Simulation summary

## zinc orthotitanate (Zn2TiO4) (space group Imma)
PBE0-1/3 results
calculated widest gap near the Fermi level: 4.731 eV
calculated gap between filled and empty levels: 4.731 eV
experiment: Zn2TiO4 (cubic inverse spinel, Fd-3m): optical gap 3.56 eV (direct Tauc plot, phase assigned within multiphase powder, diffuse reflectance Tauc plot)

## TaMnTe2, neutral manganese vacancy in a sheet, supercell size: 32 atoms
HSEsol results
remark: doubtful: the k-mesh, or the interpolation on it, may be too coarse
net spin moment of the cell: 17 μB

## WAl3 (space group Pmm2), neutral tungsten-on-aluminum antisite defect (site 1 of 3), supercell size: 32 atoms
DFT (PBEsol) results
density of states within about 0.4 eV of the Fermi level: 0.398 states/eV per atom

## Y9Al3N2 (space group P-3m1), neutral aluminum vacancy (site 2 of 2), relative to the pure elements, supercell of 28 atoms
PET-MAD-S 1.6 (machine-learned potential) results
formation energy: 2.71 eV